Simulation summary

Within MACE-MPA-0 (machine-learned potential), a (001)-oriented yttrium orthoaluminate surface (Pnma, no. 62) (t_film = 10.3 Å) is found to have a surface formation energy of 1.44 J/m2.

Within PBEsol, a (11-20)-oriented lead telluride surface (P6_3/mmc, no. 194) (t_film = 9.0 Å) is found to have a surface formation energy of 0.32 J/m2.

a (010)-oriented Al3PtTaTi surface (Amm2, no. 38) (t_film = 11.6 Å) was studied in HISS (remark: doubtful: it includes the strain energy of another functional's geometry), where its surface formation energy equals 2.14 J/m2.

Within HSE06, a (10-10)-oriented In3Cu2Y3 surface (P-62m, no. 189) (t_film = 12.9 Å) (remark: doubtful: it includes the strain energy of another functional's geometry) is found to have a surface formation energy of 1.35 J/m2.